Calculated properties

When NaAcPb2S4 (space group Cccm, No. 66) is calculated with r2SCAN (remark: doubtful), the electron effective mass is 0.27 electron masses.
We ran r2SCAN on Ga6Al2N5Sb3 (space group R3m, No. 160) and found that its formation energy is -0.26 eV per atom.
When La4Al3 (space group R-3, No. 148) is calculated with r2SCAN, the elastic constant C33 is 89.52 GPa, the elastic constant C44 is 15.03 GPa, the Poisson's ratio (Hill average) is 0.323, the longitudinal speed of sound in a polycrystal is 3.659 km/s, the transverse speed of sound in a polycrystal is 1.873 km/s and the elastic Debye temperature is 204.3 K.
When K2HfHF5 (space group Amm2, No. 38) (at 16 GPa) is calculated with optB88-vdW, the volume is 11.2 Å³ per atom.
We ran r2SCAN on Ti2Rh2Co2ZnAl (space group P-4m2, No. 115) (ordered, space group P-4m2, 100% unlike pairs) and found that its density of states within about 0.4 eV of the Fermi level is 0.587 states/eV per atom.
We ran PBEsol on Sn6SSeTe4 (space group Cm, No. 8) and found that its mean distance from the Sn site to its first shell of neighbours is 3.029 Å.
When TaGe (space group P6_3/mmc, No. 194) is calculated with AM05, the density of states within about 0.2 eV of the Fermi level is 0.500 states/eV per atom and the mean Fermi velocity is 5.589 10⁵ m/s.
We ran PBEsol on NaIn2Br3 (space group C2/m) (C2 order with 50% unlike pairs) (remark: doubtful: it relaxed to a cell whose proportions differ from the given one's by over 8%) and found that its volume is 31.5 Å³ per atom.
We ran PBEsol on Li3NbS2Se2 (space group Cmm2, No. 35) ((100) biaxial strain, ε = +1.6%) and found that its energy relative to the unstrained cell is 0.716 meV/atom and its mean in-plane stress, positive in tension is 0.314 GPa.
When VMnFeMg (space group F-43m, No. 216) is calculated with r²SCAN+rVV10 (remark: doubtful), the volume is 14.7 Å³ per atom.
We ran rMS-RPBEl on Mg2Zn2TeS3 (space group Cm, No. 8) (remark: doubtful: it includes the strain energy of another functional's geometry) and found that its formation energy is -0.95 eV per atom.
When Nb8Fe (space group Fmmm) (at 4 GPa) is calculated with r²SCAN+rVV10, the density of states within about 0.2 eV of the Fermi level is 0.937 states/eV per atom.
We ran Stillinger-Weber (force field) on Zn5CdS2Se4 (space group P1, No. 1) and found that its lowest optical phonon at the zone centre (negative if imaginary) is 82.81 cm⁻¹.
We ran PBEsol on MgPb4S3Se2 (space group R3m) and found that its volume is 32.0 Å³ per atom.
We ran LAK on Hf2TlC MAX phase (remark: doubtful: it includes the strain energy of another functional's geometry) and found that its formation energy is -0.59 eV per atom.
We ran PBEsol on CsH3Cu2S2O10 (space group C2/m, No. 12) and found that its lattice constant a is 8.973 Å, its lattice constant b is 6.292 Å, its lattice constant c is 8.757 Å, its density is 3.575 g/cm³, its mean distance to the nearest neighbour is 1.495 Å and its β of the conventional cell is 113.8 °.
We ran HSE06 on Cd5Zn2Te7 (space group R3m) and found that its formation energy is -0.58 eV per atom.
When Nb2CrMn3Ru6 (space group C2/m, No. 12) is calculated with HSE06 (remark: doubtful: it includes the strain energy of another functional's geometry), the formation energy is -0.21 eV per atom.
We ran r2SCAN on BaAl2TiO6 (space group P4/mmm, No. 123) and found that its electron effective mass is 1.05 electron masses.
We ran HSE06 on ordered Cd0.6Hg0.4S (space group Imm2, No. 44) ((001) biaxial strain, ε = +0.75%) and found that its computed smallest direct gap is 1.311 eV, its energy relative to the unstrained cell is 0.372 meV/atom and its mean in-plane stress, positive in tension is 0.359 GPa.
When MgHgPb2As4 (space group I-4, No. 82) ((001) biaxial strain, ε = -0.5%) is calculated with TM, the energy relative to the unstrained cell is 0.234 meV/atom and the mean in-plane stress, positive in tension is -0.251 GPa.
We ran OFR2 on NbIr (space group Pnma, No. 62) (remark: doubtful: it includes the strain energy of another functional's geometry) and found that its formation energy is -0.50 eV per atom.
When HfNiSi2 (space group Cmcm, No. 63) is calculated with HSE06, the density of states within about 0.2 eV of the Fermi level is 0.153 states/eV per atom.
We ran HSE06 on Ba2Cu2Cd2S5 (space group C2/m, No. 12) and found that its volume is 23.4 Å³ per atom.